Simulation summary

compound & space group & system & theory & remark & result \\
\hline
amorphous GaZnO_x (Ga/Zn = 1/5) & - & O atom (neighbours Ga at 1.84 Å (which has 4 O), Zn at 1.93 Å (4 O), Zn at 1.96 Å (4 O); 3.05 Å from the defect) at an O vacancy holding one H (charge +1; as H on metal; the missing O was bonded to 4 Zn; nearest metals Zn at 1.9 Å, Zn at 2.0 Å, Zn at 2.0 Å, Zn at 2.4 Å and Zn at 3.1 Å) & DFT-r2SCAN & not checked against measurements; a learned potential made the glass; without the cell's charged background, about 0.2 eV higher per unit of positive charge; with the core hole its sign may differ & initial-state chemical shift of the O 1s binding energy from its mean in the defect-free film -0.05 eV; initial-state chemical shift of the O 1s XPS binding energy from the same atom's defect-free value -0.52 eV \\
(0001)-oriented hexagonal La$_2$O$_3$ with a hydroxylated surface carrying 10.0 OH sites per nm² & - & O atom (in C7H12NOZr; bonded to H and Zr; accepting 2 H bonds from O) of the adsorbed product of the step O-Zr(C5H5)(NMe2)2* + H2O → O-Zr(C5H5)(NMe2)(OH)* + HNMe2 (earlier: ZrCp(NMe2)3 binds at O-H and loses NMe2 as HNMe2), surface concentration Γ = 0.83 nm⁻² & PBEsol ΔSCF on r²SCAN+rVV10 geometries & its lab check passed, but had no case like this; one of several forms of this termination; the surface is metastable, as it has a lower form; the substrate's O line converged slowly; the product may have lower forms; a little less sure, as it converged slowly & O 1s binding energy shift relative to the substrate peak 2.28 eV \\
bare Rh(111) slab & - & I atom (bonded to Ti, and to 3 Rh of the surface; one of 3 alike) of intact adsorbed TiI4, surface concentration Γ = 1.01 nm⁻² & r²SCAN+rVV10 & partly dissociated, with a bond stretched by over 18%; at best metastable, as a reacted form is lower & I–Ti bond length 3.09 angstrom; shortest I–Rh bond length to the surface 2.63 angstrom; longest adsorbate–surface I–Rh bond 2.91 angstrom; height above the topmost non-hydrogen atom of the adsorbate-free surface 2.3 angstrom \\
HfSi2 & Cmcm & free-standing 0.97 nm thick (010) film, 6 atomic layers, both faces Si-terminated and cut 2.10 Å above the next Hf layer & PBEsol on rescaled r²SCAN geometries & this method missed its lab check on elements' work functions & workfunction ϕ 5.29 eV \\
α-cristobalite SiO$_2$(101) with a single-silanol density of 4.9 nm⁻² & - & reaction Zr-O-H* + InMe3 → Zr-O-InMe2* + CH4 (next cycle's ligand exchange; following O-H* + ZrCl4 → O-ZrCl3* + HCl and then O-ZrCl3* + H2O → O-ZrCl2(OH)* + HCl and then O-ZrCl2(OH)* + H2O → O-ZrCl(OH)2* + HCl and then O-ZrCl(OH)2* + H2O → O-Zr(OH)3* + HCl; the grafted Zr is bonded to one O and one OH of the surface), slab area 1.63 nm² per cell & RPBE//r²SCAN+rVV10 & not checked against measurements; other bonds change too & E(separated products) − E(separated reactants) -1.07 eV; E(adsorbed products before desorption) − E(separated reactants) -0.98 eV; E$_{des}$ of the gas-phase product -0.09 eV \\
Si$_2$H$_6$(ads) → SiH$_3$SiH$_2$(ads) + H(ads) on Mo$_3$Si(110) (Si termination, Br precoverage 7.4 nm⁻²) & - & cell cross-section 1.35 nm^2 & RPBE//rev-vdW-DF2 & the layer rearranges into a higher form than its reference, and a lower one may exist; it binds differently on the clean surface & change in transition-state energy from the clean surface, with both energies relative to the gas 2.52 eV \\
polar orthorhombic (Pca21) Hf0.5Zr0.5O2 with Sc on 3.12% of the cation sites and P on 3.12% of the cation sites & - & stress-free, one quasi-random Hf15Zr15ScPO64 cell, lowest unconstrained path found for polarization reversal in 32 formula units & DFT-r2SCAN & not checked against measurements & polarization switching barrier 38.2 meV per formula unit \\
Si(110):H with a single H on every topmost Si atom & - & surface Si atom (bonded to H and 3 Si; 2.0 Å below the adsorbate-free surface's top heavy atom) beside reacted Cl2 (split into 2 × Cl (on Si)), surface concentration Γ = 0.80 nm⁻² & r²SCAN+rVV10 & other products may be lower & Si–H bond length 1.49 angstrom; d$_{min}$(Si–Si) 2.33 angstrom; Si-Si bond length (max) 2.35 angstrom \\
NiSi$_2$ & No. 225 & fluorite structure, (001)[110] shear, other stress components relaxed & DFT-r2SCAN & - & small-strain shear modulus 102 GPa \\
reaction Ru(PhEt)(chd)* → Ru(cyclo[CH2CHCHCHCHCH])(PhEt)* + H* on Ru(10-15) precovered with 1.2 PhEt per nm² & - & 1.69 nm² cell, PhEt: ethylbenzene, chd: 1,3-cyclohexadiene & rev-vdW-DF2 & - & stretched C-H bond length in the TS geometry (bond breaking) 1.56 angstrom; modulus of the imaginary harmonic frequency of the transition structure on a rigid slab 908 cm^-1; net QTAIM charge on the adsorbate in the transition state -0.91 e; ZPVE correction to the forward barrier height -0.16 eV \\
gas-phase ligand exchange TaH3Cp2 + Al(CH3)3 → TaH3(CH3)Cp + Al(CH3)2Cp & - & - & transition-state theory with Eckart tunneling on r²SCAN-D4//ωB97X-D3(BJ) & not checked against measurements & log₁₀ of the second-order rate constant (cm³ molecule⁻¹ s⁻¹) in the infinite-pressure limit at 100 °C -36.9; log₁₀ of the second-order rate constant (cm³ molecule⁻¹ s⁻¹) in the infinite-pressure limit at 200 °C -32.4; log₁₀ of the second-order rate constant (cm³ molecule⁻¹ s⁻¹) in the infinite-pressure limit at 300 °C -29.4; log₁₀ of the second-order rate constant (cm³ molecule⁻¹ s⁻¹) in the infinite-pressure limit at 400 °C -27.3 \\
fivefold-coordinated site on the α-AlF$_3$ (01$\bar{1}$2) surface & - & reaction Al(OH)* + 2 F* → Al vacancy + AlF2(OH)(g) at a top Al atom (originally bonded to 5 F), 1.92 nm^2 surface supercell & rev-vdW-DF2//r²SCAN+rVV10 & not checked against measurements & E$_{des}$ of the etch product 5.16 eV \\
ZrN & No. 225 & potassium-on-zirconium substitution (KZr) & RPBE on r²SCAN geometries & not checked against measurements & heat of solution of potassium (references: bulk K and bulk Zr) 4.54 eV \\
sinoite (Si$_2$N$_2$O) & - & oxygen–silicon divacancy (VO–VSi), ground-state configuration in each charge state & DFT-HSE06 & the spin is unsure; not checked against measurements & Ω$_{rel}$ at q = 0 3.0 Å^3 \\
hydrogenated amorphous silicon carbide (SiC:H) with 42% H (modelled as Si40C44H60) & - & reaction Si-H + CH3OH → Si-OCH3 + H2 of one molecule with one Si-H bond, at one 1.48 Å bond picked as typical, with the attacked Si bonded to 1 H and 3 C, and the leaving H to 1 Si & transition-state theory on r²SCAN+rVV10 & not checked against measurements; the glass is a bond-switching model; may be several orders of magnitude too high; no tunnelling or back reaction & log₁₀ of the elementary-step rate constant in s⁻¹ once the molecule has reached the bond, at 25 °C -27.6; log10 of the reaction rate per bond in s⁻¹ at 25 °C, in equilibrium with the gas at 1 bar -36.9 \\
amorphous InGaO_x (In/Ga = 1/5) & - & O atom (bonded to 3 Ga; 2.75 Å from the defect) at interstitial H (charge -1; as a hydroxyl; nearest metals Ga at 2.3 Å, Ga at 2.5 Å, Ga at 2.6 Å, Ga at 2.7 Å and Ga at 2.9 Å) & LAK on r²SCAN geometries & such values missed their lab check; a learned potential made the glass; metals trap two of the electrons, and in HSE06 such forms are almost never as stable as charge +1; includes a lasting rearrangement of the glass & nuclear quadrupole coupling constant C_Q of ¹⁷O 6.30 MHz \\